HSE06 hybrid DFT gives a Ga vacancy near the interface of SiO2 on the polar faces of GaN (3.9 Å into the GaN from interface 2, the N face, (000-1), of GaN against SiO2, at a site bonded to 4 N) (remark: one site in one model; not converged with the cell's size; an unsure charge correction; this method missed its lab check) an E(-2/-3) − E$_V$, with E$_V$ of GaN of 2.07 eV, a CTL (-2/-3) depth below the GaN CBM of 1.14 eV, a (-2/-3) charge transition level above the a-SiO$_2$ VBM of 3.14 eV and a depth of the (-2/-3) defect level below the conduction band edge of amorphous SiO$_2$ of 4.33 eV.